{"formula": "(101) face of α-cristobalite (SiO₂) bearing 4.9 single silanols (≡Si–OH) per square nanometre", "case": "reaction O-SiH2(NEt2)* + H2O → O-SiH(NEt2)(OH)* + H2 (co-reactant's ligand exchange; following O-H* + SiH2(NEt2)2 → O-SiH2(NEt2)* + HNEt2; the grafted Si is bonded to one O of the surface), periodic cell with a 1.63 nm² cross section", "xc": "transition-state theory on rev-vdW-DF2//r2SCAN+rVV10", "remark": "r2SCAN+rVV10 missed its lab check on barriers; a higher saddle may lie on the way", "log10(k/s⁻¹) from the adsorbed state at 300 °C": -0.1, "log10(k/s⁻¹) from the adsorbed state at 400 °C": 1.6}
{"formula": "otherwise uncovered silicon (001) surface with 2×1 periodicity", "case": "reaction F* + H* → HF(g) (recombinative desorption) at facing atoms of two dimer rows (Ge-F and Ge-H), 2.36 nm² slab cell", "xc": "transition-state theory on rev-vdW-DF2//r2SCAN+rVV10", "remark": "r2SCAN+rVV10 missed its lab check on barriers; a state with two lone dangling bonds may have a lower, spin-polarized form", "log10[k(400 °C)/s⁻¹]": 3.8, "log10[k(600 °C)/s⁻¹]": 6.0, "log10[k(800 °C)/s⁻¹]": 7.5, "log10[k(1000 °C)/s⁻¹]": 8.4}
{"formula": "H-terminated Ge(110) (one H per surface Ge atom)", "case": "etch step (*Ge)(*GeH)GeF2 + HF(g) + HF(g) → (*GeH)GeF3 + *GeH + HF(g) (HF breaking the Ge-Ge back bond, with a second HF as the proton's relay; once the site has reacted with 1 HF), periodic slab with a lateral area of 1.36 nm²", "xc": "transition-state theory on RPBE//r2SCAN+rVV10", "remark": "r2SCAN+rVV10 missed its lab check on barriers; a higher saddle may lie on the way; the relay never takes the proton", "log10(k/s⁻¹) for barrier crossing from the adsorbed state at 25 °C": -13.7, "log10(k/s⁻¹) for barrier crossing from the adsorbed state at 250 °C": -2.4, "log10(k/s⁻¹) for barrier crossing from the adsorbed state at 600 °C": 3.6}
{"formula": "β-Si3N4(0001) with 6.0 NH2 and 6.0 NH per nm²", "case": "etch step (*N)2(*NH)Ge(NH2) + HCl(g) → (*N)2(*NH)GeCl + NH3(g) (HCl replacing NH2; Ge in place of the reacting Si atom), 1.50 nm² cell", "xc": "transition-state theory on RPBE//r2SCAN+rVV10", "remark": "r2SCAN+rVV10 missed its lab check on barriers; a higher saddle may lie on the way; a proton is already shared or passed in the adsorbed state; the saddle covers only a later part of the step; this method's largest rise lies between other states", "log10(k/s⁻¹) for barrier crossing from the adsorbed state at 25 °C": -8.2, "log10(k/s⁻¹) for barrier crossing from the adsorbed state at 250 °C": 0.9, "log10(k/s⁻¹) for barrier crossing from the adsorbed state at 600 °C": 5.8}
{"formula": "pristine Co(0001) surface", "case": "reaction Br* + H* → HBr (ligand's removal by adsorbed hydrogen; following HBr → Br* + H*), 0.84 nm² slab cell", "xc": "transition-state theory on r2SCAN+rVV10", "remark": "not checked against measurements; a higher saddle may lie on the way; a lower path may exist; the products lie above the transition state", "log10[k(100 °C)/s⁻¹]": -15.5, "log10[k(200 °C)/s⁻¹]": -9.2, "log10[k(300 °C)/s⁻¹]": -5.0, "log10[k(400 °C)/s⁻¹]": -2.1}
{"formula": "(NH₂ + H)/GaN(101̄0) at a coverage of one NH₂ on each surface Ga and one H on each surface N", "case": "reaction N-H* + AlMe3 → N-AlMe2* + CH4 (first ligand exchange), periodic cell with a 0.99 nm² cross section", "xc": "transition-state theory on HSE06-D3(BJ)//r2SCAN+rVV10", "remark": "r2SCAN+rVV10 missed its lab check on barriers", "log10(k/s⁻¹) from the adsorbed state at 100 °C": -2.3, "log10(k/s⁻¹) from the adsorbed state at 200 °C": 0.8, "log10(k/s⁻¹) from the adsorbed state at 300 °C": 2.9, "log10(k/s⁻¹) from the adsorbed state at 400 °C": 4.3}
{"formula": "Si(100)-(2×1) with H-Si-Si-H surface dimers", "case": "reaction Si-H* + Ni(acac)2 → Si-Ni(acac)* + Hacac (ligand exchange on a hydrogen-ended surface), 1.18 nm² slab cell", "xc": "transition-state theory on r2SCAN+rVV10", "remark": "not checked against measurements; a structure isn't fully relaxed; crowded by its periodic images; the products lie above the transition state", "log10(k/s⁻¹) from the adsorbed state at 100 °C": -1.8, "log10(k/s⁻¹) from the adsorbed state at 200 °C": 1.3, "log10(k/s⁻¹) from the adsorbed state at 300 °C": 3.3, "log10(k/s⁻¹) from the adsorbed state at 400 °C": 4.7}
{"formula": "hydroxylated monoclinic HfO₂(001), with 7.6 bridging OH per nm²", "case": "reaction O-H* + O-Sn(NMe2)3* → (O)2Sn(NMe2)2* + HNMe2 (later ligand exchange; following O-H* + Sn(NMe2)4 → O-Sn(NMe2)3* + HNMe2; the grafted Sn is bonded to two O and one OH of the surface), periodic cell with a 1.06 nm² cross section", "xc": "transition-state theory on RPBE//r2SCAN+rVV10", "remark": "r2SCAN+rVV10 missed its lab check on barriers", "lg(k/s⁻¹) for passage through the transition state at 100 °C": 9.3, "lg(k/s⁻¹) for passage through the transition state at 200 °C": 10.0, "lg(k/s⁻¹) for passage through the transition state at 300 °C": 10.5, "lg(k/s⁻¹) for passage through the transition state at 400 °C": 10.8}